{"formula": "orthorhombic La₂CN₃Cl", "sg": "Cmmm", "case": "neutral interstitial carbon (Cᵢ), 28-atom supercell, referenced to the pure elements", "xc": "r²SCAN+rVV10", "energy of formation [eV]": 2.3}
{"formula": "monoclinic Hf₃Ta₂Se₁₀", "sg": "C2/m", "case": "isolated sheet, 2 layers thick", "xc": "optB88-vdW", "electron work function [eV]": 5.4}
{"formula": "tetragonal YRh₄Ge₂", "sg": "P4₂/mnm", "case": "(001)-oriented surface, 9.6 Å thick", "xc": "r²SCAN+SOC", "density of states N(E) averaged over approximately E_F ± 0.2 eV [states/eV per atom]": 0.876}
{"formula": "monoclinic Pt₃SnSeS₇", "sg": "Cm", "xc": "LDA", "remark": "doubtful: it includes the strain energy of another functional's geometry", "enthalpy of formation [eV atom⁻¹]": -0.5}
{"formula": "monoclinic AlSb", "sg": "Cm", "case": "(010)-oriented surface, 8.0 Å thick", "xc": "HISS", "remark": "doubtful: it includes the strain energy of another functional's geometry", "E_surf [J/m²]": 0.1}
{"formula": "hexagonal WMoRu₃Co₃", "sg": "P6̄m2", "case": "nickel at the ruthenium position (NiRu), sublattice concentration 1/9", "xc": "HSE06", "energy of substitution [eV]": 0.1}
{"formula": "orthorhombic NbV₂Ru₆Zn₃", "sg": "Immm", "xc": "r2SCAN", "density of states N(E) averaged over approximately E_F ± 0.4 eV [states/eV per atom]": 0.787, "arithmetic mean of the Voigt and Reuss shear moduli [GPa]": 90.87, "aggregate Young's modulus Y (VRH) [GPa]": 242.5, "mixing enthalpy with respect to Fm3̄m NbRu₂Zn and Fm3̄m VRu₂Zn [meV atom⁻¹]": 5.215, "Poisson's ratio (Voigt–Reuss–Hill average)": 0.335, "longitudinal wave speed c_L in a polycrystal [km/s]": 6.016}
{"formula": "monoclinic La₄RhPtTe₂", "sg": "P2/m", "case": "neutral antisite rhodium on the tellurium sublattice (RhTe) (site 1 of 2), 32-atom supercell, referenced to the pure elements", "xc": "optPBE-vdW", "remark": "doubtful: it includes the strain energy of another functional's geometry", "energy of formation [eV]": 2.5}
{"formula": "scheelite-type LuVO₄", "case": "(101)-oriented surface, 4.5 Å thick", "xc": "HSE12s", "electron affinity (EA) [eV]": 2.9}
{"formula": "tetragonal La₄ZrTi₃Si₄", "sg": "I4̄2m", "xc": "r2SCAN", "enthalpy of formation [eV atom⁻¹]": -0.6}
{"formula": "monoclinic V₃Nb₂Cr₂", "sg": "C2/m", "xc": "HSE06", "enthalpy of formation [eV atom⁻¹]": 0.3}
{"formula": "tetragonal RhAl₂", "sg": "I4/mmm", "xc": "PBEsol", "remark": "doubtful: it relaxed to a cell whose proportions differ from the given one's by over 8%", "density of states N(E) averaged over approximately E_F ± 0.4 eV [states/eV per atom]": 0.326}
{"formula": "tetragonal La₂Pd₂In", "sg": "P4/mbm", "xc": "r2SCAN", "cell parameter a [Å]": 7.944, "lattice parameter c [Å]": 3.939, "mass density [g/cm^3]": 8.089, "average nearest-neighbor distance [Å]": 2.952, "minimum distance between any two atoms [Å]": 2.866}
{"formula": "rhombohedral Ba₂BiTaO₆", "sg": "R3̄", "case": "lanthanum at the barium position (LaBa), sublattice concentration 1/8", "xc": "LDA", "net spin magnetisation per cell [μB]": 0.997, "largest single-site spin moment (m_max) [μB]": 0.270}
{"formula": "Heusler TaCo₂Al", "xc": "HSE06", "remark": "doubtful: it includes the strain energy of another functional's geometry", "enthalpy of formation [eV atom⁻¹]": -0.6}
{"formula": "NaHgPO4", "sg": "Cmcm", "case": "As substituting for O (site 2 of 2), 1 in 16", "xc": "LDA", "net spin magnetisation per cell [μB]": 1, "largest single-site spin moment (m_max) [μB]": 0.849}